r2SCAN meta-GGA run on Ba₂La₂MgZr₃O₁₂ [No. 1] finished: largest eigenvalue of κ_lat (r2SCAN, phonon BTE, T = 300 K) = 2.32 W/(m K)
r²SCAN+rVV10 run on ZrSiTe₄ [No. 36] finished: largest eigenvalue of κ_lat (r2SCAN, phonon BTE, T = 300 K) = 8.66 W/(m K)
r2SCAN meta-GGA run on GaAl₂N₃ [No. 36], temperature: 300 finished: largest eigenvalue of κ_lat (r2SCAN, phonon BTE, T = 300 K) = 118.82 W/(m K), mean κ_lat at 300 K with no phonon–isotope scattering (r2SCAN phonon BTE) = 115.86 W/(m K), four-phonon scattering rate of heat-carrying phonons normalized to their total rate at 300 K (Boltzmann equation, r2SCAN functional) = 1.7 %, phonon mean free path at 50% cumulative lattice thermal conductivity at 300 K (BTE, r2SCAN) = 662.0 nm, lattice thermal conductivity along the a axis at 300 K from the Boltzmann transport equation with r2SCAN = 103.86 W/(m K), lattice contribution to the thermal conductivity along b at 300 K (Boltzmann transport, r2SCAN meta-GGA) = 112.66 W/(m K)
r2SCAN meta-GGA run on La(CN₂)F [No. 63] finished: largest eigenvalue of κ_lat (r2SCAN, phonon BTE, T = 300 K) = 3.25 W/(m K)
r2SCAN meta-GGA run on Na₂SO₃ (sodium sulphite) [No. 147] finished: largest eigenvalue of κ_lat (r2SCAN, phonon BTE, T = 300 K) = 1.33 W/(m K), mean κ_lat at 300 K with no phonon–isotope scattering (r2SCAN phonon BTE) = 1.20 W/(m K), four-phonon scattering rate of heat-carrying phonons normalized to their total rate at 300 K (Boltzmann equation, r2SCAN functional) = 38.4 %, phonon mean free path at 50% cumulative lattice thermal conductivity at 300 K (BTE, r2SCAN) = 4.8 nm, lattice thermal conductivity along the a axis at 300 K from the Boltzmann transport equation with r2SCAN = 1.33 W/(m K), lattice contribution to the thermal conductivity along b at 300 K (Boltzmann transport, r2SCAN meta-GGA) = 1.33 W/(m K)
r²SCAN+rVV10 run on Mg₂GeO₄ (magnesium orthogermanate) [No. 227] finished: largest eigenvalue of κ_lat (r2SCAN, phonon BTE, T = 300 K) = 37.02 W/(m K)
r2SCAN meta-GGA run on Ti₃Sn₇O₂₀ [No. 65] finished: largest eigenvalue of κ_lat (r2SCAN, phonon BTE, T = 300 K) = 18.67 W/(m K)
r²SCAN+rVV10 run on La₂GaN₃ [No. 15] finished: largest eigenvalue of κ_lat (r2SCAN, phonon BTE, T = 300 K) = 3.35 W/(m K)
r²SCAN+rVV10 run on MgCdZn2Se4 [I-4], temperature: 300 finished: largest eigenvalue of κ_lat (r2SCAN, phonon BTE, T = 300 K) = 7.24 W/(m K), mean κ_lat at 300 K with no phonon–isotope scattering (r2SCAN phonon BTE) = 7.21 W/(m K), 4ph share of heat-carrying phonon scattering at T = 300 K in vdW-corrected r2SCAN = 16 %, phonon mean free path at 50% cumulative lattice thermal conductivity at 300 K (BTE, r2SCAN) = 147.7 nm, lattice thermal conductivity along the a axis at 300 K from the Boltzmann transport equation with r2SCAN = 7.24 W/(m K), lattice contribution to the thermal conductivity along b at 300 K (Boltzmann transport, r2SCAN meta-GGA) = 7.24 W/(m K)
r2SCAN meta-GGA run on CuPN₂ [No. 122] finished: largest eigenvalue of κ_lat (r2SCAN, phonon BTE, T = 300 K) = 17.11 W/(m K)
r²SCAN+rVV10 run on TaI₄ (tantalum tetraiodide) [No. 12] finished: largest eigenvalue of κ_lat (r2SCAN, phonon BTE, T = 300 K) = 3.39 W/(m K)
r2SCAN meta-GGA run on nordenskiöldine (CaSn(BO₃)₂) finished: largest eigenvalue of κ_lat (r2SCAN, phonon BTE, T = 300 K) = 12.91 W/(m K)